Simulation summary

Task: estimate the GGA-PBEsol result for CrTiN2 (P4/mmm, No. 123).
Answer: density of states within about 0.4 eV of the Fermi level 0.467 states/eV per atom, spin polarisation near the Fermi level 15.28 % and largest spin moment on one atom 2.288 μB

Task: estimate the HSE result for the hexagonal cadmium selenide (10-10) surface (slab thickness = 7.6 Å).
Answer: electron affinity 4.1 eV
Experimentally, CdSe (hexagonal, P63mc) has an electron affinity of 4.95 eV.